DFT results

fully passivated Si(100)-2×1 with one NH2 on each dimer atom along one side of the row and one H on each along the other, band of the scissor of NH2 bonded to Hf and Si (one mode per cell) at the reacting site after the step N-H* + HfCl4 → N-HfCl3* + HCl, 1.2 nm² cell / GGA-PBEsol (remark: the product may have lower forms) / harm. freq. 1463 cm⁻¹
saturated AlN(10-10) with one Al–NH2 bond per topmost Al and one N–H bond per topmost N, band of the N-H stretch of NH bonded to Al and Hf (one mode per cell) at the reacting site after the step N-H* + Hf(NEtMe)4 → N-Hf(NEtMe)3* + HNEtMe, 0.9 nm² cell / r2SCAN+rVV10 (remark: noisy force constants; the product may have lower forms) / harm. freq. 3401 cm⁻¹ / ν_anh (Morse estimate) 3243 cm⁻¹ / harmonic frequency with H replaced by D 2480 cm⁻¹
hydroxylated tetragonal SrTiO3(001), SrO-ended, with 3.3 OH that bridge two Sr and 3.3 lattice OH per nm², band of the bend of OH bonded to two Sr (mixed with the skeletal bend at OH bonded to two Sr and Ti; 5 modes per cell), 1.2 nm² cell / r2SCAN+rVV10 (remark: such values missed their lab check in r2SCAN+rVV10; the real surface's full reconstruction is left out) / intensity-weighted average harmonic wavenumber 469 cm⁻¹ / harmonic frequency with H replaced by D 358 cm⁻¹
2H-MoS2 [P63/mmc, no. 194], nitrogen atom occupying a sulfur lattice site complexed with an interstitial hydrogen atom, 2H polytype, at the measured lattice, charge 0, C3v symmetry, local vibrational mode: the highest of 5, mainly a stretch of N-H / GGA-PBEsol / harm. freq. 3348 cm⁻¹
alpha-Al2O3, fluorine atom occupying an oxygen lattice site complexed with an interstitial hydrogen atom, charge -2, C1 symmetry, local vibrational mode: the 2nd highest of 3, a bend or wag of H across its bonds to Al and Al / r²SCAN / harm. freq. 1371 cm⁻¹ / ω_harm (80-site cell, 1 k-point) 1390 cm⁻¹ / harmonic frequency with the defect's H replaced by D 1002 cm⁻¹
monoclinic HfO2 [P21/c], Si on Hf's site next to interstitial N, charge +1, C1 symmetry, local vibrational mode: the 3rd highest of 4, mainly a stretch of O-Si / RPBE at r2SCAN's lattice (remark: its lab check passed, but had no case like this) / harm. freq. 870 cm⁻¹
monoclinic InGaZnO4 [P2/m, no. 10], magnesium atom occupying a zinc lattice site complexed with an interstitial hydrogen atom, Ga and Zn ordered in rows, charge +1, C1 symmetry, local vibrational mode: the 2nd highest of 3, a bend or wag of H across its bond to O / r²SCAN / harm. freq. 877 cm⁻¹ / harmonic wavenumber after ¹⁶O → ¹⁸O isotopic substitution of one oxygen atom 0.97 Å from the defect's hydrogen 874 cm⁻¹
α-cristobalite SiO2(101) surface with 4.9 single silanol groups per nm², band of the O-H stretch of weakly hydrogen-bonded OH bonded to Si (one mode per cell) at the reacting site before the step O-H* + Hf(MeCp)2Me(OMe) → O-Hf(MeCp)2(OMe)* + CH4, 1.6 nm² cell / GGA-PBEsol (remark: such values missed their lab check in r2SCAN+rVV10) / harm. freq. 3493 cm⁻¹
NH2/NH-terminated β-Si3N4(0001) (6.0 NH2 nm⁻², 6.0 NH nm⁻²), band of the rock of NH2 bonded to Si (2 modes per cell) at the reacting site before the step N-H* + SiMe2(NMe2)2 → N-SiMe2(NMe2)* + HNMe2, 1.5 nm² cell / GGA-PBEsol (remark: such values missed their lab check in r2SCAN+rVV10; less sure, as it couples to atoms that were held) / intensity-weighted average harmonic wavenumber 882 cm⁻¹
cubic MgO [Fm-3m, no. 225], boron atom occupying a magnesium lattice site complexed with an interstitial hydrogen atom, charge +2, Cs symmetry, local vibrational mode: the highest of 7, mainly a stretch of O-H / PBEsol at r2SCAN's lattice / harm. freq. 3330 cm⁻¹
bare Cu(111), band of the antisymmetric C-H stretch of CH3 bonded to C (the higher in wavenumber of 2 such; one mode per cell) at the reacting site after the step EtSH → SEt* + H* (EtSH dissociates at a bond to H), 0.9 nm² cell / rev-vdW-DF2 (remark: such values missed their lab check in r2SCAN+rVV10; the product may have lower forms) / harm. freq. 3012 cm⁻¹
gaseous AlH2Cl⁺, doublet, cation of: chlorodihydridoaluminium / ωB97X-D3(BJ) / ω_1 (harmonic, 6 modes in ascending order) 177 cm⁻¹ / ω_2 (harmonic, 6 modes in ascending order) 397 cm⁻¹ / ω_3 (harmonic, 6 modes in ascending order) 428 cm⁻¹ / ω_4 (harmonic, 6 modes in ascending order) 628 cm⁻¹ / ω_5 (harmonic, 6 modes in ascending order) 840 cm⁻¹ / ω_6 (harmonic, 6 modes in ascending order) 2065 cm⁻¹
wurtzite ZnO, nitrogen atom occupying an oxygen lattice site complexed with a missing oxygen atom, charge -1, Cs symmetry, local vibrational mode: the 3rd highest of 3, mainly a stretch of Zn-N / PBEsol at r2SCAN's lattice (remark: its lab check passed, but had no case like this; may lie within the host's longitudinal optical band) / harm. freq. 591 cm⁻¹
Si2N2O [Cmc21], B on Si's site next to a vacancy of N, charge 0, C1 symmetry, local vibrational mode: the 2nd highest of 2, mostly of atoms other than the defect's B, in a phonon gap / PBEsol at r2SCAN's lattice (remark: its lab check passed, but had no case like this; may lie within the host's longitudinal optical band) / harm. freq. 781 cm⁻¹
saturated GaN(10-10) with one Ga–OH bond per topmost Ga and one N–H bond per topmost N, band of the N-H stretch of weakly hydrogen-bonded NH bonded to three Ga (6 modes per cell), 1.0 nm² cell / GGA-PBEsol / intensity-weighted average harmonic wavenumber 3221 cm⁻¹
gaseous NBr2, name: nitrogen dibromide / ωB97X-D3(BJ) / ω_1 (harmonic, 3 modes in ascending order) 204 cm⁻¹ / ω_2 (harmonic, 3 modes in ascending order) 603 cm⁻¹ / ω_3 (harmonic, 3 modes in ascending order) 690 cm⁻¹
gaseous AlH2I, name: dihydridoiodoaluminium / ωB97X-D3(BJ) / ω_1 (harmonic, 6 modes in ascending order) 374 cm⁻¹ / ω_2 (harmonic, 6 modes in ascending order) 478 cm⁻¹ / ω_3 (harmonic, 6 modes in ascending order) 591 cm⁻¹ / ω_4 (harmonic, 6 modes in ascending order) 781 cm⁻¹ / ω_5 (harmonic, 6 modes in ascending order) 1980 cm⁻¹ / ω_6 (harmonic, 6 modes in ascending order) 1994 cm⁻¹
4H-SiC [P63mc], B on Si's site next to C on Si's site, 4H polytype, charge +1, C1 symmetry, local vibrational mode: the highest of 5 found about its light atoms, mainly a stretch of C-C / RPBE at r2SCAN's lattice (remark: the structure may be metastable in r2SCAN; the structure changed as it relaxed; further local modes may be missing) / harm. freq. 1005 cm⁻¹
Ge(100)-(2×1), with one OH and one H on each dimer, and every OH on the same side of the row, band of the skeletal bend at Hf bonded to three N and O (mixed with the motion of the slab's own bonds; Hf-O stretch of O bonded to Ge and Hf; one mode per cell) at the reacting site after the step O-H* + Hf(NEtMe)4 → O-Hf(NEtMe)3* + HNEtMe, 1.3 nm² cell / r2SCAN+rVV10 (remark: the product may have lower forms) / harm. freq. 325 cm⁻¹ / harmonic frequency with H replaced by D 316 cm⁻¹
gaseous VO2Br, name: bromodioxovanadium / ωB97X-D3(BJ) / ω_1 (harmonic, 6 modes in ascending order) 98 cm⁻¹ / ω_2 (harmonic, 6 modes in ascending order) 165 cm⁻¹ / ω_3 (harmonic, 6 modes in ascending order) 286 cm⁻¹ / ω_4 (harmonic, 6 modes in ascending order) 465 cm⁻¹ / ω_5 (harmonic, 6 modes in ascending order) 1122 cm⁻¹ / ω_6 (harmonic, 6 modes in ascending order) 1141 cm⁻¹
Si0.5Ge0.5(100)-(2×1) with the single dangling bond of every dimer atom passivated by H, band of the rock of CH3 bonded to N (mixed with the antisymmetric deformation of CH3 bonded to N; the highest in wavenumber of 3 such; 3 modes per cell) at the reacting site after the step Si-H* + Hf(NMe2)4 → Si-Hf(NMe2)3* + HNMe2, 1.2 nm² cell / r2SCAN+rVV10 (remark: one random arrangement of the alloy; the product may have lower forms) / intensity-weighted average harmonic wavenumber 1283 cm⁻¹
zinc-blende ZnSe [F-43m, no. 216], interstitial hydrogen atom, charge +1, C3v symmetry, local vibrational mode: the highest of 2, mainly a stretch of Se-H / HSE06 at r2SCAN's lattice / ω_harm (64-site cell, 1 k-point) 2413 cm⁻¹
gaseous AlFI2⁺, doublet, cation of: fluorodiiodoaluminium / ωB97X-D3(BJ) / ω_1 (harmonic, 6 modes in ascending order) 98 cm⁻¹ / ω_2 (harmonic, 6 modes in ascending order) 122 cm⁻¹ / ω_3 (harmonic, 6 modes in ascending order) 160 cm⁻¹ / ω_4 (harmonic, 6 modes in ascending order) 315 cm⁻¹ / ω_5 (harmonic, 6 modes in ascending order) 326 cm⁻¹ / ω_6 (harmonic, 6 modes in ascending order) 962 cm⁻¹
gaseous Ru(N2), name: (dinitrogen)ruthenium / ωB97X-D3(BJ) / ω_1 (harmonic, 4 modes in ascending order) 316 cm⁻¹ / ω_2 (harmonic, 4 modes in ascending order) 318 cm⁻¹ / ω_3 (harmonic, 4 modes in ascending order) 463 cm⁻¹ / ω_4 (harmonic, 4 modes in ascending order) 2292 cm⁻¹
m-ZrO2, interstitial hydrogen atom, charge +1, C1 symmetry, local vibrational mode: the highest of 2, mainly a stretch of O-H / HSE06 at r2SCAN's lattice / harm. freq. 3575 cm⁻¹
gaseous HNO, name: nitroxyl / ωB97X-D3(BJ) / ω_1 (harmonic, 3 modes in ascending order) 1587 cm⁻¹ / ω_2 (harmonic, 3 modes in ascending order) 1731 cm⁻¹ / ω_3 (harmonic, 3 modes in ascending order) 2952 cm⁻¹
HfZrO4 [Pc], F on O's site next to interstitial H, polar orthorhombic phase, Hf and Zr in alternate (001) planes, charge -2, at a 3-fold site of O, C1 symmetry, local vibrational mode: the highest of 3 / RPBE at r2SCAN's lattice / ω_harm (96-site cell, 1 k-point) 1711 cm⁻¹
gaseous IrCl3, name: iridium trichloride / ωB97X-D3(BJ) / ω_1 (harmonic, 6 modes in ascending order) 97 cm⁻¹ / ω_2 (harmonic, 6 modes in ascending order) 102 cm⁻¹ / ω_3 (harmonic, 6 modes in ascending order) 115 cm⁻¹ / ω_4 (harmonic, 6 modes in ascending order) 412 cm⁻¹ / ω_5 (harmonic, 6 modes in ascending order) 423 cm⁻¹ / ω_6 (harmonic, 6 modes in ascending order) 431 cm⁻¹
cubic C [Fd-3m, no. 227], interstitial oxygen atom, charge 0, C2 symmetry, local vibrational mode: the 2nd highest of 2 found about its light atoms, mostly of atoms other than the defect's O / r²SCAN / harm. freq. 1473 cm⁻¹ / ω_harm (¹⁶O→¹⁸O at defect O) 1470 cm⁻¹